Computed values

At the r2SCAN+rVV10 level, KOsCl6 (space group R-3) shows an Os–Cl nearest-neighbor distance of 2.30 Å and a K–Cl nearest-neighbor distance of 3.33 Å.
At the r2SCAN level, Ca7Mg (space group Fm-3m) shows a first-neighbor distance r(Ca–Ca) of 3.85 Å and a Ca–Mg nearest-neighbor distance of 3.85 Å.
At the r2SCAN+rVV10 level, FrCoAmSe3 (space group Cmcm, orthorhombic) shows a Co–Se nearest-neighbor distance of 2.41 Å, an Am–Se nearest-neighbor distance of 2.87 Å and a Fr–Se nearest-neighbor distance of 3.64 Å.
At the r2SCAN level, Ti3Cu4Al2 (space group P-3m1, trigonal) shows a Cu–Al nearest-neighbor distance of 2.53 Å and a Ti–Cu nearest-neighbor distance of 2.55 Å.
According to r2SCAN, HfNi6Sn (space group P4/mmm, tetragonal) has a Hf–Ni nearest-neighbor distance of 2.61 Å, a first-neighbor distance r(Ni–Ni) of 2.61 Å and a Ni–Sn nearest-neighbor distance of 2.61 Å.
According to r2SCAN, CsPu(PO4)2 (space group P-3, trigonal) has a P–O nearest-neighbor distance of 1.48 Å, a Pu–O nearest-neighbor distance of 2.14 Å and a Cs–O nearest-neighbor distance of 3.20 Å.
According to r2SCAN, Nb2CrRu (space group P4/mmm, tetragonal) has a Nb–Cr nearest-neighbor distance of 2.67 Å and a Nb–Ru nearest-neighbor distance of 2.74 Å.
According to r2SCAN, Sr2NiZn3Ge4 (space group P-4m2, tetragonal) has a Ni–Ge nearest-neighbor distance of 2.50 Å, a Zn–Ge nearest-neighbor distance of 2.50 Å and a Sr–Zn nearest-neighbor distance of 3.30 Å.
At the r2SCAN+rVV10 level, TlNbOCl4 (space group C2, monoclinic) shows a Nb–O nearest-neighbor distance of 1.76 Å, a Nb–Cl nearest-neighbor distance of 2.39 Å and a Tl–Cl nearest-neighbor distance of 3.19 Å.
According to r2SCAN+rVV10, HgAsBr (space group P21/m) has a first-neighbor distance r(As–As) of 2.50 Å, a Hg–As nearest-neighbor distance of 2.52 Å and a Hg–Br nearest-neighbor distance of 2.77 Å.
At the r2SCAN+rVV10 level, Rb3PtP2 (space group C2/c, monoclinic) shows a first-neighbor distance r(P–P) of 2.19 Å, a Pt–P nearest-neighbor distance of 2.27 Å and a Rb–P nearest-neighbor distance of 3.31 Å.
At the r2SCAN level, RhZnGa (space group Pmmm, orthorhombic) shows a Rh–Ga nearest-neighbor distance of 2.50 Å and a Rh–Zn nearest-neighbor distance of 2.57 Å.
At the r2SCAN+rVV10 level, PbIn2Cl4 (space group Pbam, orthorhombic) shows a Pb–Cl nearest-neighbor distance of 2.86 Å and an In–Cl nearest-neighbor distance of 3.06 Å.
According to r2SCAN, SrLa2Ag3 (space group P4/mmm, tetragonal) has a La–Ag nearest-neighbor distance of 3.24 Å and a Sr–Ag nearest-neighbor distance of 3.44 Å.
According to r2SCAN, Zr3MnGa3Ge2 (space group P-62m, hexagonal) has a Mn–Ga nearest-neighbor distance of 2.53 Å, a Ga–Ge nearest-neighbor distance of 2.63 Å and a Zr–Mn nearest-neighbor distance of 2.65 Å.
According to r2SCAN, Au3ZnSb2 (space group I4/mmm) has an Au–Zn nearest-neighbor distance of 2.64 Å and an Au–Sb nearest-neighbor distance of 2.70 Å.